First-principles data

Crystal; Space group; Case; Functional; Result
CuPt-ordered InAlP2; R3m; -1.2% biaxial strain in the (0001) plane; GFN1-xTB (tight binding); "total energy per atom referenced to zero strain 2.924 meV atom⁻¹; average in-plane stress (tensile positive) -1.666 GPa"
orthorhombic AgCoCrO₄; No. 74; -; PBE+U; formation energy -1.24 eV per atom
Eu2GaAl3; R-3m; -2.25% biaxial strain in the (0001) plane; r2SCAN; total magnetic moment per atom 2.35 μB per atom
V3RuCo2Si3; Imm2; -; PW91; density of states within about 0.2 eV of the Fermi energy 0.513 states/eV per atom